At the vdW-DF2 level, Ba2VS4 (P21/m) (remark: doubtful: it includes the strain energy of another functional's geometry) shows a formation energy of -1.88 eV per atom.
According to hybrid DFT (HSE06), niobium pentoxide (C2/m) has a formation energy of -2.74 eV per atom. Experimentally, Nb2O5 (phase not stated) has a formation enthalpy of -1940 kJ/mol, or -2.87 eV/atom (298 K).
According to WC, NbVMo2 (Fm-3m) (remark: doubtful: it includes the strain energy of another functional's geometry) has a formation energy of -0.10 eV per atom.
According to DFT-PBEsol, PbZr3O7 (P21/m) has a formation energy of -3.07 eV per atom.
According to optB86b-vdW, CaZn<sub>2</sub>GaAl (Imm2) (remark: doubtful: it includes the strain energy of another functional's geometry) has a formation energy of -0.36 eV per atom.
According to DFT (r2SCAN), Tl<sub>2</sub>LiMnH<sub>6</sub> (P-3m1) has a formation energy of 0.05 eV per atom.
At the BEEF-vdW level, TaVW4 (P4/mmm) (remark: doubtful: it includes the strain energy of another functional's geometry) shows a formation energy of -0.08 eV per atom.
At the r2SCAN+SOC level, La4Pd4Zn3Sn (Pm) (remark: doubtful: it includes the strain energy of another functional's geometry) shows a formation energy of -0.78 eV per atom.
According to DFT (r2SCAN), Sc<sub>3</sub>S<sub>2</sub> (R-3m) has a formation energy of -1.72 eV per atom.
At the DFT-PBEsol level, HfV3Co4Si4 (Pm) shows a formation energy of -0.71 eV per atom.
According to hybrid DFT (HSE06), LiAlSi<sub>2</sub>O<sub>6</sub> (C2/c) has a formation energy of -2.90 eV per atom. When it is measured, the formation enthalpy is -3046 kJ/mol (α-spodumene, 298 K).
According to DFT-PBEsol, Cr<sub>4</sub>CoIr<sub>3</sub>C<sub>2</sub> (Cm) has a formation energy of -0.14 eV per atom.
At the DFT (r2SCAN) level, HfZrCu<sub>3</sub> (Cmcm) shows a formation energy of -0.13 eV per atom.
At the hybrid DFT (HSE06) level, Ba<sub>4</sub>SSe<sub>3</sub> (R-3m) shows a formation energy of -2.30 eV per atom.
According to MS1, Hf<sub>2</sub>Ru<sub>6</sub>C (Fm-3m) (remark: doubtful: it includes the strain energy of another functional's geometry) has a formation energy of -0.36 eV per atom.
According to MACE-MPA-0 (machine-learned potential), In<sub>3</sub>Sn (I4/mmm) (remark: doubtful: it relaxed to a cell whose proportions differ from the given one's by over 8%) has a formation energy of 0.01 eV per atom.
At the hybrid DFT (HSE06) level, Sr<sub>2</sub>GaSbP (P2<sub>1</sub>/m) (remark: doubtful: it includes the strain energy of another functional's geometry) shows a formation energy of -0.89 eV per atom.
At the r2SCAN+SOC level, BaMg6Ag2 (P4/mmm) (remark: doubtful: it includes the strain energy of another functional's geometry) shows a formation energy of -0.12 eV per atom.
At the DFT (r2SCAN) level, PtRh3Al4 (Im-3m) shows a formation energy of -1.11 eV per atom.
At the MACE-MPA-0 (machine-learned potential) level, Zr<sub>8</sub>Si (I4/mmm) (remark: doubtful: it relaxed to a cell whose proportions differ from the given one's by over 8%) shows a formation energy of -0.13 eV per atom.
According to DFT (LDA), YCo<sub>2</sub>Si<sub>2</sub> (I4/mmm) (remark: doubtful: it includes the strain energy of another functional's geometry) has a formation energy of -0.94 eV per atom.
According to DFT-PBEsol, thallium hexafluoroantimonate (C2/m) has a formation energy of -2.24 eV per atom.
At the MACE-MPA-0 (machine-learned potential) level, IrCoGe<sub>4</sub> (P4/mmm) shows a formation energy of -0.19 eV per atom.
At the r2SCAN+D4 level, BaLaNO (Pmc21) (remark: doubtful: it relaxed to a cell whose proportions differ from the given one's by over 8%) shows a formation energy of -2.10 eV per atom.